β-Si3N4(0001) with 6.0 F and 6.0 NH per nm², one impact of a neutral 25 eV Ar atom, incident along the normal, on a line that passes 0.15 Å from H 0.7 Å above the top and 0.52 Å from N 0.2 Å below the top, slab at 0 K by RPBE molecular dynamics (remark: not checked against measurements; one trajectory, not a mean) -> final kinetic energy of the scattered Ar atom 2.90 eV, E_out/Ein for reflected Ar 11.6 %